First-principles data

| crystal | system | theory | remark | result |
|---|---|---|---|---|
| freestanding HfO$_{2}$ membrane with (101) faces and 5 cation layers, derived from the tetragonal P42/nmc polymorph | indexed with a = 3.6 Å, b = 3.6 Å, c = 5.2 Å, coverage of 2 H$_{2}$O per 45 Å² on each surface | r2SCAN on r2SCAN+rVV10 geometries | the same calculation in r2SCAN+rVV10 missed its lab check; the bare film is only metastable; it may have no barrier to the lower form; only metastable | total-energy change on adsorption per H$_{2}$O added to the pristine slab (negative if stabilizing) -1.484 eV |
| vacuum-separated Hf$_{0.5}$Zr$_{0.5}$O$_{2}$ (011) slab containing 6 cation planes and constructed from the non-centrosymmetric orthorhombic structure (space group Pca2_1) | polarization along c, alternating Hf and Zr planes, 1×2 supercell, 1 O²⁻ moved from the negative to the positive surface per 75 Å² cell | r2SCAN+rVV10 | not checked against measurements; the bare film is only metastable | reaction energy per pair of charges placed on the surfaces, relative to the clean slab (negative if favourable) -2.248 eV; IP − IP_bare (each from the bulk valence band edge and averaged over both faces) -0.61 eV |
| vacuum-separated ZrO$_{2}$ (011) slab containing 8 cation planes and constructed from the non-centrosymmetric orthorhombic structure (space group Pca2_1) | c as the polar axis, negative surface decorated with H⁺ and positive surface with OH⁻, 3 of each per 1×2 cell of area 76 Å² | r2SCAN on r2SCAN+rVV10 geometries | not checked against measurements; includes the effect of the field from its faces' net charge; the bare film is only metastable; it may have no barrier to the lower form; only metastable | reaction energy relative to the bare film per pair of charges added to the surfaces, with uptake of H$_{2}$O (negative if favorable) -2.382 eV |
| free-standing wz-AlN(0001) (bulk space group P6_3mc, thickness of 6 cation layers) | 2×2 slab, positive and negative faces covered with OH⁻ and H⁺, respectively, at 3 per 33 Å² each | LDA on r2SCAN+rVV10 geometries | not checked against measurements; the bare film is only metastable | reaction energy relative to the bare film per pair of charges added to the surfaces, with uptake of H$_{2}$O (negative if favorable) -5.462 eV |